Calculated properties

1. MgHfPtPd [F-43m], neutral Hf on the Pt site, cell size N_atoms = 32: AM05 mean density of states in a window of roughly ±0.4 eV centred on EF 0.636 states/eV per atom